| Compound | Space group | System | Method | Remark | Result |
|---|---|---|---|---|---|
| Mn2OsBe3 | P63/mmc | - | r2SCAN | - | total magnetic moment per atom 0.00 μB/atom |
| Na3AlAs2 | Ibam | - | G0W0 with the Wannier-Mott model (from r2SCAN) | with the Wannier-Mott model standing in for that equation, estimated for the indirect exciton, with the direct one at 2.17 eV | computed optical energy gap from BSE on top of G0W0 2.05 eV |
| Ti5SnS4 | P-6m2 | - | PBE | - | G 80 GPa; Young's modulus 197 GPa |
| Bi2Cu3Te3I3 | P31m | - | HSE06 | - | computed direct gap Eg^dir 1.94 eV |
| KAs2Te | C2/m | - | r2SCAN+rVV10 | - | density 4.12 g/cc; energy relative to competing phases 36 meV atom⁻¹; E_coh per atom 2.87 eV/atom |
| AgPtO3 | Fd-3m | - | r2SCAN | - | density 9.22 g/cc; E_coh per atom 3.84 eV/atom; total DOS at the Fermi energy 0.543 per eV per atom |
| Ni3Bi | I4/mmm | - | r2SCAN | - | formation energy 0.07 eV/atom |
| Mn3Co6Ge2As | I4/mmm | - | r2SCAN | - | density 8.84 g/cc; energy relative to competing phases 11 meV atom⁻¹; E_coh per atom 4.31 eV/atom; total DOS at the Fermi energy 0.25 per eV per atom |
| Cs(PF6)He2 | Fm-3m | - | r2SCAN0 | - | computed band gap 11.53 eV |
| Th2SnSe5 | Amm2 | - | r2SCAN+rVV10 | - | V/N 26.6 Å³/atom |
| UPt2GaSi | P4/nmm | - | r2SCAN | - | computed band gap 0.00 eV |
| Na2CuFe3O8 | C2/m | - | r2SCAN | - | formation energy -1.42 eV/atom |
| Na2PbS2 | Pbcn | - | r2SCAN | - | density 4.16 g/cc; energy relative to competing phases 68 meV atom⁻¹; E_coh per atom 3.14 eV/atom |
| VNi2Be | P4/mmm | - | r2SCAN | - | density 7.28 g/cc; E_coh per atom 4.78 eV/atom; total DOS at the Fermi energy 0.575 per eV per atom |
| CsBiOF2 | Pnma | - | HSE06 | - | computed band gap 4.60 eV |
| AgMn2FeSe4 | P-42m | - | r2SCAN | - | site magnetic moment (max.) 4.12 Bohr magnetons; volume magnetization μ0M 0.00 T; energy by which FM order is favored over the best competing order -446.3 meV per magnetic atom |
| chalcopyrite BeSnAs2 | - | - | HSE06 | - | V/N 22.1 Å³/atom |
| Tl8Bi2O7 | P2 | no spin | r2SCAN | - | density 9.15 g/cc; E_coh per atom 3.22 eV/atom |
| Mn3Cr2Se6 | R-3 | - | r2SCAN | - | V/N 20.1 Å³/atom |
| BaCu2As2 | I4/mmm | - | r2SCAN | - | V/N 20.8 Å³/atom |
| YBiSe3 | Pnma | - | r2SCAN+rVV10 | - | E_coh per atom 4.26 eV/atom |
| Ta2Ni3Si | P63/mmc | no spin | r2SCAN | - | G 126 GPa; Young's modulus 323 GPa |
| CuTiCl6 | P-1 | - | r2SCAN+U+rVV10 | - | V/N 23.5 Å³/atom |
| KCuMnF6 | I4/mmm | - | HSE06 | - | bandgap calculated with the HSE06 hybrid functional 1.22 eV |
| Mg2TaVO6 | R3 | - | PBE | - | V/N 10.9 Å³/atom |
| iron(II) carbodiimide | P6_3/mmc | - | r2SCAN+rVV10 | - | site magnetic moment (max.) 3.34 Bohr magnetons; volume magnetization μ0M 0.00 T |
| CrV(BO3)2 | R-3 | - | r2SCAN+U | - | formation energy -2.60 eV/atom |
| MnOBr | R-3 | - | PBE | - | site magnetic moment (max.) 3.07 Bohr magnetons; volume magnetization μ0M 0.00 T; energy by which FM order is favored over the best competing order -81.6 meV per magnetic atom |
| YNi3ZnB | P6/mmm | - | r2SCAN | - | formation energy -0.53 eV/atom |
| K3As7 | R3 | - | r2SCAN | - | total magnetic moment per atom 0.00 μB/atom |
| half-Heusler MgPdSb | - | - | r2SCAN+rVV10 | - | formation energy -0.65 eV/atom |
| WB5 | P-6m2 | - | r2SCAN | - | V/N 8.2 Å³/atom |